According to SevenNet-0 (machine-learned potential), the (110) surface of MnFeNi2 (P4/mmm) (5.6 Å film) has a γ_surf of 1.61 J/m².
At the DFT (PBE) level, a neutral vacancy on the silver sublattice in LaAgHf2O6 (Pmn21, #31) (40-site supercell, all Δμ = 0 relative to the elemental phases) shows a formation energy of 0.65 eV.
At the r2SCAN+rVV10 level, the (100) surface plane of SrYCoO4 (I4mm, #107) (9.2-Å-thick slab) (remark: doubtful: it includes the strain energy of another functional's geometry) shows a γ_surf of 1.70 J/m².
According to WC, a rhenium dopant on a tantalum site in Li2TaNbO6 (R3, #146) (site fraction 1/4) (remark: doubtful: it includes the strain energy of another functional's geometry) has a substitutional energy of 5.63 eV.
According to optB86b-vdW, a neutral vacancy on the oxygen sublattice (next to 2 Pd) in Sr2PdO3 (Immm, #71) (30-site supercell, all Δμ = 0 relative to the elemental phases) (remark: doubtful: it includes the strain energy of another functional's geometry) has a formation energy of 3.05 eV.
At the DFT (LDA) level, Sc2InN3 (Pmmm, #47) shows a volume per atom of 11.4 Å3/atom.
According to DFT (PBEsol), the (001) surface plane of Ni3Al4 (C2/m, #12) (9.1-Å-thick slab) has a mean density of states in a window of roughly ±0.2 eV centred on EF of 0.556 states/eV per atom.
At the PBE+D3(BJ) level, W2MoS3Se3 (Cm, #8) shows a hole effective mass (harmonic mean over directions) of 0.749 m₀.
At the DFT (LDA) level, a neutral vacancy on the mercury sublattice (site 2 of 4) in CdHg3Te4 (Pmm2, #25) (32-site supercell, all Δμ = 0 relative to the elemental phases) (remark: doubtful: it includes the strain energy of another functional's geometry) shows a formation energy of 1.68 eV.
According to DFT (PBE), Sc4AlN5 (I4/mmm, #139) (remark: doubtful: it includes the strain energy of another functional's geometry) has a ΔHf of -1.93 eV per atom.
According to rev-vdW-DF2, a neutral vacancy on the molybdenum sublattice in TaMoSe4 (P-6m2, #187) (24-site supercell, all Δμ = 0 relative to the elemental phases) has a formation energy of 5.01 eV.
According to DFT (PBEsol), a silicon dopant on a phosphorus site (next to 1 Al and 3 Ga) in AlInGa4P4As2 (Cm, #8) (site fraction 1/12) has an a-axis length of 6.856 Å, a lattice parameter b of 11.87 Å, a length of lattice vector c of 6.868 Å, a mean dopant-site bond length (CN = 4) of 2.392 Å and a change in cell volume per atom of 0.491 %.
At the DFT (PBEsol) level, TiNbSi4 (Amm2) shows a volume per atom of 14.3 Å3/atom.
At the HSEsol level, the (010) surface plane of Zn5S3SeTe (Imm2, #44) (5.9-Å-thick slab) shows a computed energy band gap of 2.29 eV.
At the DFT (PBEsol) level, a neutral vacancy on the selenium sublattice in Pb3S2Se (Immm, #71) (30-site supercell, all Δμ = 0 relative to the elemental phases) (remark: doubtful) shows a formation energy of 1.78 eV.
At the RPBE level, the (110) surface plane of WGe2 (I4/mmm, #139) (4.7-Å-thick slab) shows an E_vac − EF of 4.27 eV.